{"compound": "Zn2HfO4", "space_group": "Pbam", "system": "Ta substituting for Hf, 1 in 4", "method": "DFT (PBEsol)", "remark": "doubtful: two programs disagree under PBEsol", "substitution energy [eV]": 3.12}